Calculated properties

Within PET-OMAD-S (machine-learned potential), a (100) slab of tetragonal HfNb2Ga2 intermetallic (P4/mbm) (14.0 Å thick film) is found to have a surface energy of 2.4 J/m².
The (100) surface of Sr2Ca2Bi2S (I4/mmm) (10.3 Å film) was studied in WC (remark: doubtful: it includes the strain energy of another functional's geometry), where its surface energy equals 0.6 J/m².
A (010) slab of monoclinic Sr2AuIn3 intermetallic (Cm) (9.7 Å thick film) was studied in r²SCAN+SOC, where its work function equals 3.7 eV.
Within DFT-HSE06, the hexagonal At1 O1 Tl3(11-20) surface (P63/mmc) (10.8 Å thick film) is found to have an electron affinity of 3.1 eV.